Simulation summary

Si4CGe3 [Amm2, orthorhombic], uniaxial strain ∥ [100]: +3%, transverse dimensions constant by PET-OMAD-S (machine-learned potential) => E(ε) − E(0) 7.770 meV/atom, tension-positive uniaxial stress 4.471 GPa